{"formula": "trigonal CaLaAl2Si2", "sg": "P-3m1", "case": "Na_Ca, on 1 of 4 sublattice sites", "xc": "PBEsol", "substitutional energy [eV]": 1.65}
{"formula": "rhombohedral Ag6InAl", "sg": "R-3", "xc": "r2SCAN", "average DOS within approximately ±0.4 eV of the Fermi level [states/eV per atom]": 0.264}
{"formula": "monoclinic InGa2Al5P8", "sg": "Pm", "case": "V_P^{×} (site 6 of 8), 32-atom simulation cell", "xc": "r2SCANh", "calculated gap between the highest occupied and lowest unoccupied levels [eV]": 0.000}
{"formula": "SnS", "case": "two-dimensional crystal", "xc": "r2SCAN", "conduction band minimum below the vacuum level [eV]": 3.09}
{"formula": "tetragonal HfZr3O8", "sg": "I-42m", "xc": "AK13", "onset energy of strong light absorption (abs. coeff. 10/μm) [eV]": 5.036, "R at 589 nm [%]": 14.71, "RI at 589 nm": 2.244, "extinction coefficient k at 589 nm": 0.000, "RI at 193 nm": 2.928, "extinction coefficient k at 193 nm": 0.926}
{"formula": "rhombohedral Mg2LaZn2Sn2", "sg": "R-3m", "case": "(11-20)-oriented surface, 11.7 Å slab", "xc": "HSE06", "calculated energy band gap [eV]": 0.00}
{"formula": "monoclinic In4AlP3SbAs", "sg": "Cm", "xc": "PBEsol", "average volume per atom [Å³ per atom]": 26.5}
{"formula": "PdAu3In3Sn3", "sg": "P3m1", "case": "(11-20) surface, 6.7 Å film", "xc": "HSE06", "calculated energy band gap [eV]": 0.00}
{"formula": "tetragonal TiWPt2Si4", "sg": "P4/mmm", "xc": "vdW-DF3-opt1", "average DOS within approximately ±0.4 eV of the Fermi level [states/eV per atom]": 0.501}
{"formula": "trigonal TiMoSe3Te", "sg": "P3m1", "case": "Te_Ti^{×}, 24-atom simulation cell", "xc": "rVV10", "average DOS within approximately ±0.4 eV of the Fermi level [states/eV per atom]": 0.337}
{"formula": "BaIrAs2", "sg": "Cmcm", "xc": "r2SCAN", "average volume per atom [Å³ per atom]": 23.0}
{"formula": "tetragonal CaCu2AlS4", "sg": "I-42m", "case": "S_Al^{×}, 32-atom cell, chemical potentials of the pure elements", "xc": "PET-OMat-S (machine-learned potential)", "E_form [eV]": 4.34}
{"formula": "Ti6AlCdP", "sg": "P-62c", "xc": "PET-OMat-S (machine-learned potential)", "Voigt–Reuss–Hill shear modulus [GPa]": 42.29, "Hill Young's modulus EH [GPa]": 112.8, "maximum zone-centre vibrational frequency of the computational cell [cm-1]": 431.2, "ΔH_mix relative to Ti6Cd2P (P-62m) and Ti6Al2P (P-62m) [meV atom⁻¹]": 17.31, "ν (Hill average)": 0.334, "longitudinal wave velocity of the polycrystalline aggregate [km s⁻¹]": 5.847}
{"formula": "Sr2BiF2", "sg": "I4/mmm", "case": "(101) surface, 7.8 Å film", "xc": "r2SCAN", "surface energy [J/m^2]": 0.68}
{"formula": "rhombohedral Mg2SeI2", "sg": "R-3m", "case": "two-dimensional crystal, 1-layer slab", "xc": "r2SCAN+D3(BJ)", "cleaving energy [J/m^2]": 0.22}
{"formula": "rhombohedral Sc4Au3Sn", "sg": "R-3m", "case": "Al_Sn, on 1 of 4 sublattice sites", "xc": "r2SCAN", "a-axis lattice constant [angstrom]": 4.850, "lattice parameter c [angstrom]": 23.59, "mean dopant-site bond length (CN = 14) [angstrom]": 3.077, "change in cell volume per atom [%]": -1.848}
{"formula": "cubic NaInGe", "sg": "F-43m", "xc": "r2SCAN", "average DOS within approximately ±0.4 eV of the Fermi level [states/eV per atom]": 0.064}
{"formula": "monoclinic SrNi4Cu8", "sg": "C2/m", "xc": "BEEF-vdW", "average DOS within approximately ±0.4 eV of the Fermi level [states/eV per atom]": 0.590}
{"formula": "monoclinic Mg2CdZn3O6", "sg": "Pm", "case": "V_Zn^{×} (site 3 of 3), 24-atom cell, chemical potentials of the pure elements", "xc": "HSE06", "remark": "doubtful: it includes the strain energy of another functional's geometry", "E_form [eV]": 7.01}
{"formula": "Sc2IrPtIn4", "sg": "Amm2", "case": "neutral Sc vacancy (next to 2 Ir), 24-atom cell", "xc": "PBEsol", "average DOS within approximately ±0.4 eV of the Fermi level [states/eV per atom]": 0.515}
{"formula": "RhSn2", "sg": "Fm-3m", "xc": "vdW-DF3-opt1", "average DOS within approximately ±0.2 eV of the Fermi level [states/eV per atom]": 0.408, "mean Fermi speed [10⁵ m/s]": 7.998}
{"formula": "Fe3Al", "sg": "Fm-3m", "case": "As substituting for Fe (next to 8 Fe), 1 in 24", "xc": "SOGGA11", "average DOS within approximately ±0.4 eV of the Fermi level [states/eV per atom]": 1.107, "spin polarisation of the electronic states near the Fermi level [%]": 27.18, "cell spin magnetic moment [Bohr magnetons]": 22.75, "maximum local spin moment [Bohr magnetons]": 2.314}
{"formula": "arsenopyrite-type FeAsTe", "case": "(010)-oriented surface, 12.1 Å slab", "xc": "HSEsol", "calculated minimum direct band gap [eV]": 1.448}
{"formula": "orthorhombic Cs3AuGe4", "sg": "Pmmn", "case": "(100)-oriented surface, 14.2 Å slab", "xc": "HISS", "calculated energy band gap [eV]": 1.00}
{"formula": "monoclinic BaHBr2", "sg": "P2/m", "case": "Sr_Ba (10-fold site), on 1 of 8 sublattice sites", "xc": "vdW-DF3-opt1", "remark": "doubtful: the cell isn't fully relaxed", "substitutional energy [eV]": 0.32}
{"formula": "YNiZn3", "sg": "P21/m", "case": "(010) surface, 8.0 Å film", "xc": "HSE06", "average DOS within approximately ±0.2 eV of the Fermi level [states/eV per atom]": 0.411}
{"formula": "tetragonal LaRuSn3", "sg": "I4mm", "case": "In_Sn (6-fold site), on 1 of 15 sublattice sites", "xc": "HSEsol", "average DOS within approximately ±0.4 eV of the Fermi level [states/eV per atom]": 0.332}
{"formula": "tetragonal Sr5Pt2Sn", "sg": "I4/mcm", "xc": "HSE06", "bulk modulus K [GPa]": 33}
{"formula": "CoAu2Zn5", "sg": "I4/mmm", "case": "(100) surface, 5.9 Å film", "xc": "PET-OMat-S (machine-learned potential)", "surface energy [J/m^2]": 0.97}
{"formula": "Mg2Ir3Zn6", "sg": "C2/m", "case": "(100) surface, 8.6 Å film", "xc": "optB86b-vdW", "remark": "doubtful: it includes the strain energy of another functional's geometry", "surface energy [J/m^2]": 1.62}
{"formula": "monoclinic Sn3S3Se2Te", "sg": "Cm", "case": "two-dimensional crystal, 2 ML", "xc": "HSE06+D3", "remark": "doubtful", "ionization potential (IP) [eV]": 6.09}
{"formula": "Ti4CoAl3", "sg": "Cm", "case": "(010) surface, 6.0 Å film", "xc": "LDA", "average DOS within approximately ±0.2 eV of the Fermi level [states/eV per atom]": 1.038}